Compound & Symmetry & Method & Hole deformation potential [eV] \\
\hline
Zn3MoN4 & Pmn21 & strained cells' levels (r2SCAN, without spin-orbit coupling) & 1.0 \\